Task: estimate the DFT (PBEsol) result for a rhombohedral Li$_{2}$Si(11$\bar{2}$0) slab (space group R$\bar{3}$m) (thickness t = 4.3 Å).
Answer: specific surface energy 0.66 J/m²

Q: What does DFT (PBEsol) give for an orthorhombic LiCuS$_{2}$(100) slab (space group Pnnm) (thickness t = 11.7 Å)?
A: The specific surface energy is 0.32 J/m².

Q: What does SCAN give for a monoclinic CdV$_{2}$O$_{6}$(010) slab (space group C2/m) (thickness t = 3.6 Å) (remark: doubtful: it includes the strain energy of another functional's geometry)?
A: The specific surface energy is 0.53 J/m².

Task: estimate the DFT (PBE) result for an orthorhombic TiPtNiAl$_{3}$(010) slab (space group Amm2) (thickness t = 5.8 Å) (remark: doubtful: it includes the strain energy of another functional's geometry).
Answer: specific surface energy 1.75 J/m²

Q: What does SevenNet-0 (machine-learned potential) give for a rhombohedral ordered Mg$_{0.75}$Zn$_{0.25}$O(11$\bar{2}$0) slab (space group R$\bar{3}$m) (thickness t = 4.5 Å)?
A: The specific surface energy is 2.13 J/m².

Task: estimate the r2SCAN meta-GGA result for an orthorhombic Sn$_{3}$Se$_{2}$Te(100) slab (space group Immm) (thickness t = 4.4 Å).
Answer: specific surface energy 0.14 J/m²

As measured, Cu (Fm-3m) has a mean surface energy of 1.65 J/m².
Q: What does DFT (PBEsol) give for a fcc Cu(111) slab (thickness t = 22.6 Å)?
A: The specific surface energy is 1.60 J/m².

Task: estimate the DFT (PBE) result for a tetragonal NaAlGe(100) slab (space group P4/nmm) (thickness t = 6.3 Å).
Answer: specific surface energy 0.60 J/m²

Q: What does PET-MAD-S 1.6 (machine-learned potential) give for a monoclinic Ge$_{2}$Sb$_{2}$Se$_{5}$(010) slab (space group Cm) (thickness t = 5.6 Å)?
A: The specific surface energy is 0.05 J/m².

Q: What does DFT (PBEsol) give for a hcp Re(0001) slab (thickness t = 11.1 Å)?
A: The specific surface energy is 3.09 J/m².

Q: What does DFT (PBEsol) give for an orthorhombic Sc$_{2}$InN$_{3}$(001) slab (space group Immm) (thickness t = 14.4 Å)?
A: The specific surface energy is 2.78 J/m².

Q: What does PET-OMat-S (machine-learned potential) give for a delta′-Ti$_{2}$N(001) slab (space group I4$_{1}$/amd) (thickness t = 4.4 Å)?
A: The specific surface energy is 1.71 J/m².

When SiO2 (quartz, P3121) is measured, the mean surface energy is 0.78 J/m² (powder).
Q: What does DFT (PBE) give for the (0001) surface plane of low quartz (SiO$_{2}$) (thickness t = 7.3 Å) (remark: doubtful: it includes the strain energy of another functional's geometry)?
A: The specific surface energy is 2.19 J/m².

Q: What does DFT (PBEsol) give for a NiAs-type MnSb(10$\bar{1}$0) slab (space group P6$_{3}$/mmc) (thickness t = 3.5 Å) (remark: doubtful: it includes the strain energy of another functional's geometry)?
A: The specific surface energy is 0.97 J/m².

Q: What does MACE-MPA-0 (machine-learned potential) give for a trigonal ordered Cd$_{0.25}$Zn$_{0.75}$O(11$\bar{2}$0) slab (space group P3m1) (thickness t = 8.2 Å)?
A: The specific surface energy is 0.71 J/m².

Task: estimate the DFT-LDA result for a trigonal WMo$_{2}$CrN$_{4}$(11$\bar{2}$0) slab (space group P$\bar{3}$m1) (thickness t = 5.6 Å) (remark: doubtful).
Answer: specific surface energy 2.79 J/m²

Task: estimate the PET-MAD-S 1.6 (machine-learned potential) result for an orthorhombic Nb$_{2}$MoN$_{3}$(100) slab (space group Cmcm) (thickness t = 8.8 Å).
Answer: specific surface energy 2.31 J/m²

Task: estimate the WC result for a cubic Mg$_{3}$Sn(111) slab (space group Pm$\bar{3}$m) (thickness t = 10.3 Å) (remark: doubtful: it includes the strain energy of another functional's geometry).
Answer: specific surface energy 0.60 J/m²

Q: What does PET-OMat-S (machine-learned potential) give for a rhombohedral La$_{2}$SbBi(11$\bar{2}$0) slab (space group R$\bar{3}$m) (thickness t = 9.2 Å)?
A: The specific surface energy is 0.83 J/m².

Q: What does DFT (PBE) give for a B27 FeB(001) slab (thickness t = 6.0 Å)?
A: The specific surface energy is 2.70 J/m².

Q: What does DFT (PBEsol) give for a tetragonal ordered Rb$_{0.5}$K$_{0.5}$Cl(110) slab (space group P4/mmm) (thickness t = 12.5 Å) (remark: doubtful: it includes the strain energy of another functional's geometry)?
A: The specific surface energy is 0.10 J/m².

Q: What does MACE-MPA-0 (machine-learned potential) give for a monoclinic MgHg$_{2}$(001) slab (space group C2/m) (thickness t = 13.5 Å) (remark: doubtful: the cells may differ in a second way, such as a distortion that only some of them made, so their differences needn't come from the stated change)?
A: The specific surface energy is 0.43 J/m².

Task: estimate the PBE+D3 result for a trigonal AuCuSn$_{2}$(10$\bar{1}$0) slab (space group P$\bar{3}$m1) (thickness t = 14.7 Å) (remark: doubtful: it includes the strain energy of another functional's geometry).
Answer: specific surface energy 1.02 J/m²

Task: estimate the DFT (PBE) result for a rutile CrO$_{2}$(001) slab (space group P4$_{2}$/mnm) (thickness t = 7.3 Å).
Answer: specific surface energy 1.41 J/m²

Task: estimate the PET-MAD-S 1.6 (machine-learned potential) result for the (010) surface of CdAl2SnSb4 (space group Cm) (4.5 Å film).
Answer: specific surface energy 0.46 J/m²

Q: What does DFT (PBE) give for a tetragonal VNbO$_{4}$(100) slab (space group P$\bar{4}$2$_{1}$m) (thickness t = 9.4 Å)?
A: The specific surface energy is 0.82 J/m².

Q: What does DFT (PBEsol) give for the (001) surface of FeMoSi2 (space group P21) (14.0 Å film)?
A: The specific surface energy is 2.69 J/m².

Q: What does r2SCAN meta-GGA give for a monoclinic NiAl(100) slab (space group C2/m) (thickness t = 21.4 Å)?
A: The specific surface energy is 2.13 J/m².

Task: estimate the PET-OMAD-S+D3(BJ) (machine-learned potential) result for AuKCl4 (100) (space group I4/mcm) (film thickness 10.6 Å).
Answer: specific surface energy 0.23 J/m²

Task: estimate the PBE+U result for a tetragonal Sr$_{2}$ZrTiO$_{6}$(100) slab (space group I4/m) (thickness t = 5.6 Å) (remark: doubtful: it includes the strain energy of another functional's geometry).
Answer: specific surface energy 0.88 J/m²

Q: What does DFT (PBEsol) give for an orthorhombic TiSi(100) slab (space group Cmmm) (thickness t = 3.6 Å)?
A: The specific surface energy is 1.78 J/m².

Q: What does PET-MAD-S 1.6 (machine-learned potential) give for the (110) surface of zinc-blende CdSe (space group F-43m) (13.2 Å film)?
A: The specific surface energy is 0.36 J/m².